Calculated properties

At the DFT-PBEsol level, tetragonal AuPtW (space group I4mm) shows an electronic DOS in a window of about ±0.2 eV centered on the Fermi energy of 0.518 states/eV per atom, a mean magnitude of the group velocity on the Fermi surface of 5.745 10⁵ m/s, a G_VRH of 94.79 GPa, an E_Hill of 252.5 GPa, an elastic stiffness constant C11 of 434.2 GPa and an elastic stiffness constant C12 of 132.7 GPa.
At the DFT (r2SCAN) level, monoclinic Ga2InSb3 (space group C2/m) shows a volume per atom of 31 A^3/atom.
At the WC level, SnSiO4 (space group Cmmm) (+3% biaxial strain in the (010) plane) shows a volume per atom of 11 A^3/atom.
According to PET-OMat-S (machine-learned potential), tetragonal AlCu2Nb3 (space group P4/mmm) has a heat of formation of -0.1 eV atom⁻¹.
At the HISS level, Nb11Os (space group Immm) (at 12 GPa) shows a calculated energy band gap of 0.0 eV.
According to PET-MAD-S 1.6 (machine-learned potential), triclinic Al2BeSeTe3 (space group P1) (+3% uniaxial strain along [100]) has a volume per atom of 28 A^3/atom.
According to MACE-MPA-0 (machine-learned potential), rhombohedral SSbTi2 (space group R3m) has a G_VRH of 46.55 GPa, an E_Hill of 119.7 GPa, an elastic stiffness constant C11 of 136.0 GPa, an elastic stiffness constant C12 of 50.81 GPa, an elastic stiffness constant C13 of 80.06 GPa and an elastic stiffness constant C33 of 158.3 GPa.
According to hybrid DFT (HSE06), TiMo2CN2 (space group P3m1) has a heat of formation of -0.6 eV atom⁻¹.
According to DFT (LDA), rhombohedral GePt2SiTi2 (space group R3m) has a volume per atom of 17 A^3/atom.
At the DFT-PBEsol level, monoclinic CdMg3S2Te3Zn (space group Cm) (-2.4% biaxial strain in the (001) plane, other dimensions held) shows a strain energy of 10.79 meV per atom and a mean in-plane stress σ∥ (positive = tensile) of -2.717 GPa.
At the DFT (LDA) level, cubic C3PZr4 (space group Pm-3m) shows a volume per atom of 14 A^3/atom.
At the SG4 level, monoclinic Br2Cs (space group C2/m) shows a volume per atom of 46 A^3/atom.
According to MEAM (force field), cubic AlN (space group Fm-3m) (-3% biaxial strain in the (110) plane, other dimensions held) has a strain energy of 38.61 meV per atom and a mean in-plane stress σ∥ (positive = tensile) of -26.29 GPa.
According to HISS, monoclinic Hf2S2Se3TeV (space group Cm) has a total magnetic moment per atom of 0.2 Bohr magnetons per atom.
According to HSE12s, Au2SnSb (space group R-3m) (-1.5% biaxial strain in the (11-20) plane) has a calculated energy band gap of 0.0 eV.
According to DFT-PBEsol, monoclinic Mg3S2Se4Zn3 (space group Cm) (+2% uniaxial strain along [010], other dimensions held) has a strain energy of 2.517 meV per atom and a σ_uniaxial (tensile > 0) of 1.726 GPa.